[PBE+D3(BJ)] ZrSnS₃Se (space group P3m1, no. 156), with the lattice vectors of WSnS₃Se: mean nearest-neighbor separation = 2.560 Å, mean bond length between the Zr site and its 6 nearest neighbours = 2.588 Å
[GGA-PBE] MnFe₂ (space group Fmmm, no. 69), (010) biaxial strain, ε_∥ = +1.6%, ε_⊥ = 0: mean nearest-neighbor separation = 2.445 Å, minimum first-shell coordination distance d_min of Fe = 2.445 Å, longest Fe–neighbour distance in the first coordination sphere = 2.507 Å
[GGA-PBEsol] ScRuFe₂O₆ (space group R3, no. 146), [0001]–[112̄0] shear strain: +0.75%: mean nearest-neighbor separation = 1.949 Å, minimum first-shell coordination distance d_min of O = 1.900 Å, longest O–neighbour distance in the first coordination sphere = 2.176 Å
[r²SCAN] Ti₂CGe (space group P6₃/mmc, no. 194), with the lattice vectors of Ti₂CSn: mean nearest-neighbor separation = 2.356 Å, mean bond length between the Ge site and its 12 nearest neighbours = 3.039 Å